Computed values

Crystal & Symmetry & Method & Result \\
\hline
La$_2$SrTe$_4$ & I$\bar{4}$2d & HSE06 & computed band gap E$_g$ 1.89 eV \\
ScSbTe3 & Pnma & r2SCAN+D4 & ΔH$_f$ -0.77 eV per atom \\